DFT results

DFT (r2SCAN) predicts that tetragonal In₄V₅ (I4/mmm, #139) has a heat of formation of 0.18 eV atom⁻¹.

PET-OMat-S (machine-learned potential) gives rhombohedral PtRb₄As₂ (R3̄m, #166) a heat of formation of -0.39 eV atom⁻¹.

DFT (r2SCAN) gives AlIn3S4 (Cc) (remark: doubtful: it includes the strain energy of another functional's geometry) an energy relative to the Pm ordering of -8.664 meV atom⁻¹.

WC predicts that B2 TiNi has a theoretical Eg of 0.00 eV. Measurements on TiNi (Pm-3m) find a band gap of 0 eV (austenite, metallic, no gap).

optB88-vdW predicts that monoclinic Pb₂SnZn₃As₃Sb₃ (Cm, #8) (remark: doubtful: it includes the strain energy of another functional's geometry) has a heat of formation of 0.04 eV atom⁻¹.

MS-B86bl predicts that orthorhombic IrNb₅ (Cmmm, #65) (at 12 gigapascals) has a D(E) averaged from about 0.2 eV below to about 0.2 eV above EF of 0.551 states/eV per atom.

HSEsol predicts that triclinic C₃H₆N₈ (P1̄, #2) (at 1 gigapascals) has a conduction-band effective mass of 3.90 m₀.

PBEsol+DMFT gives tetragonal Sn₂CrO₆ (P4₂/mnm, #136) a largest persistent d-electron local moment in the paramagnet of 2.016 Bohr magnetons and a maximum instantaneous local moment of a d shell of 2.336 Bohr magnetons.

DFT (r2SCAN) predicts that CaCo2Ge2 (I4/mmm) has an atomic volume of 15.9 Å^3/atom.

DFT (r2SCAN) gives In4AlPSb4 (R3m) a mass per unit volume of 5.197 g cm⁻³, a mean distance to the closest neighbouring atom of 2.720 Å, a unit-cell parameter a of 4.485 Å, a c of 55.25 Å and an avg. NN distance at the Al site (4 neighbors) of 2.655 Å.

r²SCAN-L predicts that tetragonal VNb₈ (I4/mmm, #139) has a D(E) averaged from about 0.2 eV below to about 0.2 eV above EF of 1.522 states/eV per atom.

DFT (r2SCAN) predicts that tetragonal InCuAu₂ (P4/mmm, #123) has a heat of formation of -0.09 eV atom⁻¹.

MACE-MPA-0 (machine-learned potential) gives triclinic FeW₃S₄ (P1̄, #2) a heat of formation of -0.34 eV atom⁻¹.

BEEF-vdW predicts that monoclinic Cd₆STe₅ (C2/m, #12) (remark: doubtful: it includes the strain energy of another functional's geometry) has a heat of formation of -0.26 eV atom⁻¹.

DFT (r2SCAN) gives tetragonal Al₂Pt₃Co (P4mm, #99) (remark: doubtful) a magnetic moment of 0.22 μ_B/atom.

r²SCAN+D3(BJ) gives orthorhombic AuS₂Cl (C222₁, #20) a hole conductivity effective mass (directional harmonic mean) of 0.777 m₀.

DFT (LDA) predicts that cubic SnCuAg₂ (Fm3̄m, #225) has a lowest optical phonon frequency at Γ (imaginary shown as negative) of 101.8 cm⁻¹.

DFT-PBEsol gives rhombohedral HgMnTe₂ (R3̄m, #166) (parallel magnetic moments) a D(E) averaged from about 0.4 eV below to about 0.4 eV above EF of 0.571 states/eV per atom, a spin polarization P close to the Fermi level of -3.64 % and a maximum site-projected spin moment of 3.144 Bohr magnetons.

SevenNet-l3i5 (machine-learned potential) predicts that cubic Mn₄WCr₃Mo₄Si₄ (P4̄3m, #215) has an atomic volume of 12.7 Å^3/atom.

PBEsol+D3 predicts that monoclinic AuRbTeSe₂ (C2/c, #15) has a theoretical Eg of 0.20 eV.

DFT-PBEsol gives Pd3CoPtNi5 (Pm) (+3% biaxial strain in the (001) plane) (remark: doubtful) an energy difference ΔE with respect to the unstrained lattice of 21.32 meV atom⁻¹.

DFT (r2SCAN) gives orthorhombic Cu₃Rh₅ (Cmmm, #65) a bulk modulus K of 227 GPa.

DFT (LDA) gives hexagonal CN (P6₃mc, #186) (remark: doubtful: it includes the strain energy of another functional's geometry) a ΔE (vs. Pnnm phase) of 1592 meV atom⁻¹.

r²SCAN+D3(BJ) predicts that In3Ga5Se5S3 (P3m1) (-0.75% biaxial strain in the (0001) plane) has a conduction-band effective mass of 0.17 m₀.